Simulation summary

At the r2SCAN meta-GGA level, the calcium zinc fluoride CaZnF4 (space group I41/a) shows a mean on site force constant (Ca) of 146 N/m, a mean on site force constant (Zn) of 194 N/m and a mean on site force constant (F) of 107 N/m.
According to r²SCAN+rVV10, C6H14Cl4N4 (space group Pnnm) has a mean on site force constant (C) of 802 N/m, a mean on site force constant (H) of 227 N/m, a mean on site force constant (N) of 910 N/m and a mean on site force constant (Cl) of 46 N/m.
According to r2SCAN meta-GGA, TlCuPO4 (space group C2/c) has a mean on site force constant (Tl) of 39 N/m, a mean on site force constant (Cu) of 236 N/m, a mean on site force constant (P) of 936 N/m and a mean on site force constant (O) of 324 N/m.
According to r2SCAN meta-GGA, the calcium technetium oxide CaTcO3 (space group Pnma) has a mean on site force constant (Ca) of 119 N/m, a mean on site force constant (Tc) of 445 N/m and a mean on site force constant (O) of 197 N/m.